Si–N bond scission in Si(NH2)3-NHBH2, a molecular model of SiBN, via acidic hydrolysis with H3O⁺ in water, 3 further explicit waters, etchant at 1 mol/L, associative path by PBE0-D3(BJ)/SMD//B3LYP-D4 (remark: this method missed its lab check; the change with temperature is unreliable; probably overstates the barrier, as another protonated group would leave first; ωB97M-V's Si-N barriers are far below those from measured etch rates) => lg(k/s⁻¹) per bond from Eyring theory at 80 °C and c(etchant) = 1 mol/L -4.1, lg(k/s⁻¹) per bond from Eyring theory at 160 °C and c(etchant) = 1 mol/L -1.0
aqueous Si(SiH3)3-H + HF2⁻ reaction (Si-H cleavage, Si cluster model), 3 further explicit waters, etchant at 1 mol/L, associative path by PBE0-D3(BJ)/SMD//B3LYP-D4 (remark: this method missed its lab check; the change with temperature is unreliable) => lg(k/s⁻¹) per bond from Eyring theory at 80 °C and c(etchant) = 1 mol/L -1.0
the aqueous cleavage of the Zn-O bond of Zn(OH)(H2O)2-OZn(OH)(H2O)2 (a cluster model of an oxide of In, Ga, Zn or Sn, such as IGZO or ITO) by oxalic acid, 3 further explicit waters, etchant at 1 mol/L, a path on which the metal first binds the new group by ωB97M-V/C-PCM//B3LYP-D4 (remark: this method missed its lab check; the change with temperature is unreliable; the metal has fewer neighbors than in many solids, so may react far more easily than its film; the metal may hold too few waters; ωB97M-V's barriers on metals are below measured ones; forms with a further bridge, which can be much lower, were left out) => lg(k/s⁻¹) per bond from Eyring theory at 80 °C and c(etchant) = 1 mol/L 9.1
Si-Si bond cleavage in SiH2(OH)-Si(OH)3 (a cluster model of silicon) by OH⁻ in aqueous solution, 3 further explicit waters, etchant at 1 mol/L, associative path by r2SCAN-D4/SMD//B3LYP-D4 (remark: this method missed its lab check; the change with temperature is unreliable) => lg(k/s⁻¹) per bond from Eyring theory at 80 °C and c(etchant) = 1 mol/L 2.8
NH3-mediated hydrolysis of the Si–F bond on halogen-etched silicon in aqueous media (cluster model: Si(SiH3)3–F), 3 further explicit waters, etchant at 1 mol/L, associative path by LC-ωPBE-D3(BJ)/SMD//B3LYP-D4 (remark: this method missed its lab check; the change with temperature is unreliable) => lg(k/s⁻¹) per bond from Eyring theory at 80 °C and c(etchant) = 1 mol/L 6.2
HF2⁻ attack on a Ge(SiH3)F2-SiH3 cluster representing SiGe with Ge–Si bond rupture in aqueous medium, 3 further explicit waters, etchant at 1 mol/L, associative path by r2SCAN-D4/SMD//B3LYP-D4 (remark: this method missed its lab check; the change with temperature is unreliable; B3LYP-D4 and ωB97M-V disagree, so the saddle may be misplaced; ωB97M-V's barriers for Ge and SiGe are far above those from measured etch rates) => lg(k/s⁻¹) per bond from Eyring theory at 80 °C and c(etchant) = 1 mol/L -7.8
aqueous cleavage of the Si-N bond of Si(OH)3-N(SiH3)2 (a cluster model of silicon nitride) by water (helped by NH4⁺), 3 further explicit waters, etchant at 1 mol/L, associative path by ωB97M-V/C-PCM//B3LYP-D4 (remark: this method missed its lab check; the change with temperature is unreliable; ωB97M-V's Si-N barriers are far below those from measured etch rates) => lg(k/s⁻¹) per bond from Eyring theory at 80 °C and c(etchant) = 1 mol/L -4.3
the aqueous cleavage of the Ti-N bond of Ti(OH)3-NHTi(OH)3 (a cluster model of the oxidised surface of a nitride of Ti) by F⁻, 3 further explicit waters, etchant at 1 mol/L, a path on which the metal first binds the new group by LC-ωPBE-D3(BJ)/SMD//B3LYP-D4 (remark: this method missed its lab check; the change with temperature is unreliable; the metal has fewer neighbors than in many solids, so may react far more easily than its film; the metal may hold too few waters; ωB97M-V's barriers on metals are below measured ones; forms with a further bridge, which can be much lower, were left out) => lg(k/s⁻¹) per bond from Eyring theory at 80 °C and c(etchant) = 1 mol/L 9.1
H2O2-induced oxidation in water of the Si–Ge linkage in a SiH2(OH)–Ge(SiH3)3 cluster representing SiGe, 3 further explicit waters, etchant at 1 mol/L, multistep oxidation by LC-ωPBE-D3(BJ)/SMD//B3LYP-D4 (remark: this method missed its lab check; the change with temperature is unreliable; ωB97M-V's barriers for Ge and SiGe are far above those from measured etch rates) => lg(k/s⁻¹) per bond from Eyring theory at 80 °C and c(etchant) = 1 mol/L -6.0
the aqueous cleavage of the B-O bond of B(OH)2-OSi(OH)3 (a cluster model of borosilicate glass) by water (helped by F⁻), 3 further explicit waters, etchant at 1 mol/L, associative path by r2SCAN-D4/SMD//B3LYP-D4 (remark: this method missed its lab check; the change with temperature is unreliable) => lg(k/s⁻¹) per bond from Eyring theory at 80 °C and c(etchant) = 1 mol/L 6.4
Si nitride Si-N bond cleavage by OH⁻ (Si(NH2)2(OH)-N(SiH3)2 cluster, aqueous phase), 3 further explicit waters, etchant at 1 mol/L, associative path by PBE0-D3(BJ)/SMD//B3LYP-D4 (remark: this method missed its lab check; the change with temperature is unreliable; ωB97M-V's Si-N barriers are far below those from measured etch rates) => lg(k/s⁻¹) per bond from Eyring theory at 80 °C and c(etchant) = 1 mol/L 3.1
Si–Si bond rupture in aqueous medium with HF as the etching species (silicon represented by the cluster Si(SiH3)2F–SiH3), 3 further explicit waters, etchant at 1 mol/L, associative path by PBE0-D3(BJ)/SMD//B3LYP-D4 (remark: this method missed its lab check; the change with temperature is unreliable; the vibrations don't confirm a saddle) => lg(k/s⁻¹) per bond from Eyring theory at 80 °C and c(etchant) = 1 mol/L -2.5